DFT results

* two-atom system of uncharged He and Mg in free space, state: lowest found, energy reference: free atoms: scalar-relativistic MP2 (remark: not checked against measurements) interaction energy (0.6 Å apart) 63.92 eV, interaction energy (0.7 Å apart) 40.76 eV, interaction energy (0.8 Å apart) 25.96 eV, interaction energy (0.9 Å apart) 16.69 eV, interaction energy (1 Å apart) 10.91 eV, interaction energy (1.1 Å apart) 7.310 eV
* unsupported (101) nanosheet comprising 5 cationic layers of t-ZrO2 (P42/nmc), ε_∥ = +3% (biaxial), both faces clean, (hkl) in the 3.6 × 3.6 × 5.2 Å setting: r²SCAN+rVV10 (remark: not checked against measurements; it may have no barrier to the lower form; only metastable) spacing between cation layers 1 and 2 (counted from the surface, mean of both faces) 2.835 Å, spacing between cation layers 2 and 3 (counted from the surface, mean of both faces) 2.867 Å